Simulation summary

Q: What does LDA on r2SCAN+rVV10 geometries give for a slab of Pca2_1 ZrO₂(001) in contact on both sides with the Si face of short-circuited WSi₂(001) electrodes (8 cation planes thick, tetragonal WSi2 strained to fit the film, abrupt single-domain model, polarization counted from cubic fluorite, polarized from bottom to top, with one O moved from the film's outermost layer into the electrode at the bottom interface, one per 53 Å², neutral cell) (remark: the same calculation in r2SCAN+rVV10 missed its lab check)?
A: The reaction energy for oxygen transfer from the film into the electrode is 3.29 eV.